DFT results

Task: estimate the r²SCAN result for Fe$_2$Rh$_5$Pt$_5$ (C2/m, No. 12).
Answer: mean atoms-in-molecules (AIM) charge on Fe 0.93 e, mean atoms-in-molecules (AIM) charge on Rh 0.02 e and mean atoms-in-molecules (AIM) charge on Pt -0.40 e